DFT results

Formula & Space group & System & Theory & Remark & Result \\
\hline
Ru3GaAl2 & Cmmm & (010) surface, 6.3 Å film & DFT-PBEsol & - & calculated band gap E_g 0.00 eV \\
Cd4Hg2S3Te3 & P1, triclinic & neutral cadmium vacancy (V_Cd) (site 1 of 4), pure-element reservoirs, 24-atom supercell & DFT-PBEsol & doubtful & defect formation enthalpy ΔH_f 2.29 eV \\
Pb4Cd2SnTe7 & Cm, monoclinic & - & DFT-HSE06 & - & calculated max. energy gap near E_F 0.484 eV; calculated ε(lowest unoccupied) − ε(highest occupied) 0.484 eV \\
RbBrF6 & R-3m & - & TM & - & orientationally averaged effective hole mass (harmonic average) 4.871 m0 \\